DFT results

When the (110) face of Cs3Se2Te2 in P-1 (13.1 Å thick film) is calculated with OFR2, the WF is 3.48 eV.
We ran DFT (PBEsol) on the (001) surface of La3NPSb in P21/m (9.2 Å film) and found that its computed VBM–CBM gap is 0.00 eV.
We ran DFT-LDA on Pb on the In site in In2ScZr9 in P4/mmm (substituted fraction x = 1/4) (remark: doubtful: it includes the strain energy of another functional's geometry) and found that its ΔE_sub is 0.24 eV.
When Mg4SeSTe2 in I-4 is calculated with SCAN+rVV10, the formation energy from the elements is -1.24 eV atom⁻¹.